DFT results

Experimentally, CdTe (F-43m) has a Poisson's ratio of 0.4, a longitudinal speed of sound of 3.08 km/s, a transverse speed of sound of 1.7 km/s (zincblende, 300 K) and a Debye temperature of 160 K (cubic).
Task: estimate the DFT (LDA) result for sphalerite-type cadmium(II) telluride.
Answer: Poisson's ratio (Hill average) 0.382, longitudinal speed of sound in a polycrystal 3.374 km/s, transverse speed of sound in a polycrystal 1.472 km/s and elastic Debye temperature 154.9 K

Task: estimate the DFT-PBEsol result for L12 Pt3Zn (No. 221) (using the Pt3Ag cell parameters).
Answer: Poisson's ratio (Hill average) 0.346, longitudinal speed of sound in a polycrystal 3.951 km/s, transverse speed of sound in a polycrystal 1.917 km/s and elastic Debye temperature 258.6 K